According to r²SCAN, monoclinic PbHClF2 (P21/m) has a Cl 3p electron count per atom (filled states) of 5.5, an occupied Cl 3p band centre relative to the VBM of -1.09 eV, a F 2p electron count per atom (filled states) of 5.6 and an occupied F 2p band centre relative to the VBM of -3.36 eV.
According to r²SCAN, hexagonal PaIrAl (P-62m) has a mean net atomic charge of Pa from Bader analysis of 1.57 e, a mean net atomic charge of Ir from Bader analysis of -3.06 e and a mean net atomic charge of Al from Bader analysis of 1.49 e.
According to HSE, Na2Tl2OsO6 (C2/m) has a calculated direct gap Eg^dir of 0.45 eV, a calculated band gap including spin-orbit coupling of 0.22 eV and a calculated lowest direct bandgap including spin-orbit interaction of 0.35 eV.
At the r²SCAN level, tetragonal NbVPt14 (P4/mmm) shows a total magnetic moment per atom of 0.00 μB per atom.
At the r²SCAN level, hexagonal Ce3CuSnS7 (P63) shows a mean net atomic charge of Ce from Bader analysis of 1.91 e, a mean net atomic charge of Cu from Bader analysis of 0.40 e, a mean net atomic charge of Sn from Bader analysis of 1.59 e and a mean net atomic charge of S from Bader analysis of -1.10 e.
According to r²SCAN, triclinic RuAlSi (P-1) has a reflectivity for light of wavelength 450 nm of 47 %, a reflectivity for light of wavelength 550 nm of 45 %, a reflectivity for light of wavelength 633 nm of 44 % and a reflectivity for light of wavelength 650 nm of 44 %.
According to r²SCAN+U, triclinic Ca2Cu(Te2O4F2)(TeO3)2 (P-1) has a largest magnetic moment from the spin density integrated over an atomic sphere of 0.70 μB.
At the r²SCAN level, cubic Ra2YOsO6 (Fm-3m) shows a volume of 15.1 A^3/atom.
According to r²SCAN+rVV10, orthorhombic CsLa2CuTeSe3 (Cmcm) has a convex hull distance ΔE_hull of 8 meV per atom, a crystal binding energy relative to isolated atoms of 4.75 eV/atom, a crystal density of 5.52 g/cm^3 and a ΔEf with SOC of -1.752 eV/atom.
According to r²SCAN, monoclinic BaSr4Ca (C2/m) has a bulk modulus B0 of 12 GPa.
According to r²SCAN, tetragonal Zr3Pd2Al (P4/mmm) has a Zr 4d electron count per atom (filled states) of 3.1, a centroid of the occupied Zr 4d PDOS (EF = 0) of -1.98 eV, a Pd 4d electron count per atom (filled states) of 9.2, a centroid of the occupied Pd 4d PDOS (EF = 0) of -3.64 eV, an Al 3p electron count per atom (filled states) of 2.2 and a centroid of the occupied Al 3p PDOS (EF = 0) of -2.61 eV.
According to r²SCAN, orthorhombic Y2Pt3Zn5 (Cmc21) has a density of states at the Fermi level with spin-orbit coupling of 0.41 per eV per atom and a cohesive energy including spin-orbit coupling of 3.85 eV/atom.
At the r²SCAN level, WNiPt2 (Pmmm) shows a bare plasma frequency ωpl of 6.03 eV, a Fermi velocity vF (rms) of 5.36 ×10⁵ m/s, a ρ·λ of 7.65 ×10⁻¹⁶ Ω m², a smallest principal plasma frequency of 5.04 eV, a maximum plasma frequency of 7.33 eV and a figure of merit ρλ along the optimal transport axis of 5.44 ×10⁻¹⁶ Ω m².
At the r²SCAN level, rhombohedral Au2BiAs (R-3m) shows an Au 5d electron count per atom (filled states) of 9.6, a centroid of the occupied Au 5d PDOS (EF = 0) of -4.75 eV, a Bi 6s electron count per atom (filled states) of 1.9, a centroid of the occupied Bi 6s PDOS (EF = 0) of -11.10 eV, a Bi 6p electron count per atom (filled states) of 3.1 and a centroid of the occupied Bi 6p PDOS (EF = 0) of -3.44 eV.
According to r²SCAN, Na4Ga3Ge3O12(BH4) (P-43n) has a formation energy per atom of -1.65 eV/atom.
According to r²SCAN, tetragonal HfZrAg2 (P4mm) has an elastic tensor component C11 of 166 GPa, an elastic tensor component C12 of 97.2 GPa, an elastic tensor component C13 of 102 GPa, an elastic tensor component C33 of 158 GPa, an elastic tensor component C44 of 75.1 GPa and an elastic tensor component C66 of 75.3 GPa.